Calculated properties

[r²SCAN] missing O atom near the interface of amorphous HfO2 with amorphous InGaZnO4, site with 1 Ga, 2 Hf and 1 Zn neighbors in amorphous HfO2, 0.8 Å away from interface 1 (remark: one site in one model; shallow levels aren't counted; a nearby site is lower; a lower state of another sort isn't counted; includes a wider rearrangement of the stack; a lower structure may be missing): equilibrium charge state over the entire bandgap of amorphous InGaZnO4 = 2 e
[DD-r2SCAN] zinc-blende SiGe (#216), B interstitial defect (B_i), atomically ordered alloy, net magnetization 1 μB/cell (q = 0), 0 μB/cell (q = -1), metastable structure at q = 0 (remark: one charge is never the lowest (negative U); such values missed their lab check): energy released on relaxing charge state 0 from the equilibrium geometry of charge state -1 to its own = 0.25 eV, S (q = 0, from the q = -1 geometry) = 22, ħω_eff, charge state q = 0, along the 0/-1 configuration coordinate = 12 meV, energy released on relaxing charge state -1 from the equilibrium geometry of charge state 0 to its own = 0.33 eV, S (q = -1, from the q = 0 geometry) = 26, ħω_eff, charge state q = -1, along the 0/-1 configuration coordinate = 13 meV
[a collision-limit estimate on r2SCAN-D4//PBE0-D3(BJ)] gas-phase reaction GaCl3(OMe2) → GaCl3 + Me2O (remark: not checked against measurements): log10 of an upper bound on the high-pressure rate constant in s⁻¹ at 200 °C = 6.7, log10 of an upper bound on the high-pressure rate constant in s⁻¹ at 300 °C = 8.6, log10 of an upper bound on the high-pressure rate constant in s⁻¹ at 400 °C = 10.0
[r2SCAN-D4//PBE0-D3(BJ)] gas-phase reaction GaCl2(NEtMe) → GaHCl2 + MeN=CHMe (remark: not checked against measurements): reaction enthalpy at 298 K = 110.4 kJ mol⁻¹
[ωB97M-V//r2SCAN+rVV10] amorphous HfO2 with 6.7 OH/nm², tetrakis(tert-butoxo)hafnium adsorbed on a full inhibitor layer of acetic acid (bound by AcOH + OH* → C2H3O2* + H2O; 6.7 per nm²), 1.19 nm² supercell (remark: not checked against measurements; crowded by its periodic images; one patch of a glass that a learned potential made): molecular E_ads, negative for exothermic adsorption = -1.47 eV
[RPBE//rev-vdW-DF2] elementary step Ir(CH3C(O)CHC(CH2)O)* ⟶ Ir* + CH3C(O)CHC(CH2)O* on Al/Ir-terminated IrAl(110) (remark: an earlier saddle may be higher; the saddle is mainly another motion than the bond's breaking): activation energy (E_a) relative to the adsorbed reactant state = 0.99 eV
[LAK with a full core hole on r2SCAN geometries] InGaZnO4 in the amorphous phase, O atom (neighbours Ga at 1.93 Å (which has 4 O), Zn at 2.01 Å (5 O), Zn at 2.06 Å (4 O), In at 2.23 Å (6 O); 3.59 Å from the defect) at an O vacancy (charge +2; the missing O was bonded to 1 In and 3 Zn; nearest metals Zn at 2.0 Å, In at 2.2 Å, Zn at 2.4 Å, Zn at 2.7 Å and Zn at 3.3 Å) (remark: such values missed their lab check; a learned potential made the glass; includes a lasting rearrangement of the glass): O K-edge absorption onset shift relative to the same atom without the defect = -0.04 eV, centre-of-gravity shift of the O K-edge absorption spectrum with respect to the same atom in the defect-free cell = -0.05 eV
[ωB97M-V/SMD//B3LYP-D4] breaking of the Si-N bond in a cluster model of SiCN, Si(CH2SiH3)(OH)2-NHSiH3, on reaction with HF2⁻ in the aqueous phase, 3 additional explicit water molecules, 1 M etchant, associative mechanism (remark: this method missed its lab check): Gibbs free energy of the reactant complex relative to the separated reactants at 25 °C = 15.3 kJ mol⁻¹, G(TS1) − G(separated reactants) for Si–F formation at 25 °C = 64.2 kJ mol⁻¹, ΔG of the adduct intermediate with respect to the separate reactants at 25 °C = 7.2 kJ mol⁻¹, free energy of the product complex with respect to the isolated reactants at 25 °C = -28.8 kJ mol⁻¹
[HISS] an O vacancy near the interface of amorphous Al2O3 on β-Ga2O3(-201), 2.6 Å into the amorphous Al2O3 from interface 2, at a site bonded to 3 Al, Fermi level at the VBM of β-Ga2O3, against O2 molecules (remark: one site in one model; not checked against measurements): E_form(q = +1) = 2.70 eV, E_form(q = 0) = 6.90 eV
[rev-vdW-DF2//r2SCAN+rVV10] W (110), bare, reaction Hf(NMe2)4 → C8H23HfN4* + H* (by C-H scission; Hf(NMe2)4 = tetrakis(dimethylamido)hafnium) at a full inhibitor layer of trimethoxy(phenyl)silane (bound by SiPh(OMe)3 → SiC9H13O3* + ½ H2; 1.3 per nm²), 1.48 nm² supercell (remark: not checked against measurements): ΔE_TS (vs. separated reactants) = -0.05 eV, activation energy E_a referenced to the adsorbed state = 0.89 eV, inhibitor-induced shift in transition-state energy (inhibited minus uninhibited surface, each at its best site) = 2.99 eV
[optB88-vdW//rev-vdW-DF2] the reaction SiHCH3* → CH3* + SiH* on Ru(0001) (remark: the same calculation in rev-vdW-DF2 missed its lab check; a bond is so stretched that an adsorbate may be little more than its pieces; the barrier may be far too high, as the path may not begin at the reactant's lowest pose): activation energy (E_a) relative to the adsorbed reactant state = 1.09 eV
[transition-state theory on r2SCAN+rVV10] β-Si3N4(0001) with 6.0 OH and 6.0 NH per nm², reaction O-H* + HfCl4 → O-HfCl3* + HCl at a full inhibitor layer of bis(dimethylamino)dimethylsilane (bound by SiMe2(NMe2)2 + H* → SiC4H12N* + C2H7N; 2.0 per nm²), 1.50 nm² cell, gas at 10 Pa (remark: not checked against measurements; the slab has a lower form; with estimated vibrations): log₁₀ of the net reaction rate per surface site (s⁻¹) at 150 °C, side reactions ignored = -7.6, log₁₀ of the net reaction rate per surface site (s⁻¹) at 250 °C, side reactions ignored = -6.4, log₁₀ of the net reaction rate per surface site (s⁻¹) at 350 °C, side reactions ignored = -5.5
[RPBE] an O vacancy near the interface of SiO2 on the polar faces of 4H-SiC, 5.2 Å into the amorphous SiO2 from interface 1, the Si face, (0001), of 4H-SiC against SiO2, total charge 0, reaction: Si-Si + H2O → Si-OH + H-Si (remark: one path at one site in one model; not checked against measurements): initial-state energy on the reaction path, measured from the bare neutral site and isolated H2O = 0.51 eV, E_TS relative to neutral site + H2O(g) = 1.96 eV, final-state energy relative to the isolated neutral site and gas-phase H2O = -0.83 eV
[r²SCAN] hexagonal La3HfSb5 (#193), DFT-r2SCAN optimised crystal structure (remark: without dispersion, so weakly bound layers or chains may lie too far apart): v_F (Fermi-surface average) = 7.45 ×10⁵ m/s
[r²SCAN] B-Ta2O5 (#15), H-on-O substitution (HO), 8f Wyckoff site, 2 Ta neighbours, mean distance 1.92 Å: number of unpaired electrons in the +1 charge state = 0.0, number of unpaired electrons in the 0 charge state = 1
[scalar-relativistic r2SCAN] scandium–zinc neutral-atom pair in isolation, Sc → Zn (at rest), vs. E_lab, classical scattering on the repulsive part of V(r), lowest state found (remark: not checked against measurements): nuclear stopping cross section per target atom at a projectile energy of 169 eV = 281 eV Å², nuclear stopping cross section per target atom at a projectile energy of 506 eV = 493 eV Å², nuclear stopping cross section per target atom at a projectile energy of 1688 eV = 851 eV Å², nuclear stopping cross section per target atom at a projectile energy of 5063 eV = 1300 eV Å²
[r2SCAN+rVV10] substrate-free ZrO2 film with a thickness of 6 cation layers, cut parallel to the (110) plane of the polar Pca21 crystal, without surface passivation, polar axis along [001] (remark: not checked against measurements): polar displacement at the film center normalized to the bulk value (along the bulk polar direction) = 94 %, magnitude of the cation off-centring relative to the anions, parallel to the surface, at the centre of the film = 0.272 angstrom, magnitude of the relative cation–anion displacement along the surface normal in the middle of the slab = 0.000 angstrom
[r2SCAN+rVV10] bare TiN (100) substrate, surface Ti atom (bonded to 5 N and H; 0.1 Å below the adsorbate-free surface's top heavy atom) beside intact adsorbed SiHCl3, at a coverage of 0.86/nm² (remark: at best metastable, as a reacted form is lower): Ti-N bond length (min) = 2.02 angstrom, Ti-N bond length (max) = 2.27 angstrom, d_Ti-H = 2.16 angstrom
[HSE06 on r2SCAN+rVV10 geometries] substrate-free Hf0.5Zr0.5O2 film with a thickness of 6 cation layers, cut parallel to the (001) plane of the polar Pca21 crystal, polar axis c, Hf and Zr in alternate planes, with 1 × (O replaced by N on the positive face and O replaced by F on the negative face) per 26 Å² cell (remark: not checked against measurements; the k-mesh can miss a band edge): ionisation energy of the positively polarised face = 8.02 eV, VBM depth below the vacuum level of the negative polar face = 7.46 eV, EA (positive polar face) = 3.56 eV, depth of the conduction band minimum below the vacuum level of the negative polar face = 3.00 eV, calculated bandgap (counting any surface states) = 4.47 eV
[transition-state theory on rev-vdW-DF2//r2SCAN+rVV10] amorphous SiO2 with 4.1 OH/nm², reaction O-H* + MoF6 → O-MoF5* + HF at a full inhibitor layer of butylphosphonic acid (bound by BuPO3H2 + OH* → PC4H10O3* + H2O; 3.4 per nm²), less one molecule per cell,, in-plane cell area 1.45 nm², pressure of the gas 10 Pa (remark: not checked against measurements; an unconfirmed saddle; one patch of a glass that a learned potential made; the separated products may be too high; the slab has a lower form; with estimated vibrations): log₁₀ of the net reaction rate per surface site (s⁻¹) at 250 °C, side reactions ignored = -7.4, log₁₀ of the net reaction rate per surface site (s⁻¹) at 400 °C, side reactions ignored = -6.0, log₁₀ of the net reaction rate per surface site (s⁻¹) at 550 °C, side reactions ignored = -5.0
[r2SCAN+rVV10] wurtzite Al0.83Sc0.17N doped with 16.7% Gd on the cation sites, zero pressure, single Al32Sc8Gd8N48 SQS realization, uniform (no nucleation or domain walls) switching through the layered hexagonal structure (remark: not checked against measurements): ferroelectric switching barrier = 175.1 meV per formula unit, energy of the switched state relative to the initial state, with the dopant sites unchanged = -13.4 meV per formula unit
[r²SCAN] Si substituting for Ti at the coincidence interface of C54 TiSi2(001) with Ta-terminated WC-type TaN(0001), one antisite defect in every 1.38 nm², 7:19 surface cells coincident, 4.2° twist, TaN lattice strained by -1.2% and -1.8%, axes ordered from a (shortest) to c (longest) (remark: not checked against measurements; an idealized interface, with no sites tried inside the TaN; the host has moments that may be an artifact; the conductor would break within itself first): surface segregation energy E_seg^surf relative to the antisite in bulk TiSi2, antisite on the TiSi2 fracture surface (negative if bound) = -3.99 eV
[rev-vdW-DF2] hydroxylated α-Al2O3(0001) (15.3 bridging OH/nm²), band of the bend of OH bonded to two Al (the higher in wavenumber of 2 such; 4 modes per cell) at the reacting site before the step O-H* + Hf(OMe)4 → O-Hf(OMe)3* + MeOH, cell area 1.4 nm² (remark: not checked against measurements): IR intensity per cell with the field normal to the surface = 30 km/mol
[r²SCAN] Ru(0001)/TiN(111)(11 atomic planes, N-terminated, rock salt)/Ru(0001), with hcp Ru on both sides, bottom-up layer order, 9:7:9 surface meshes in the common cell, largest strain 1.6%, in-plane misorientation of close-packed rows 19° between layers 1 and 2 and 19° between layers 2 and 3 (remark: an idealized interface): electrons lost per unit area by the lower Ru (Bader analysis, negative if gained) = 4.6 e/nm², areal Bader charge density of the TiN = -9.1 e/nm², top Ru net Bader charge per unit interface area = 4.6 e/nm²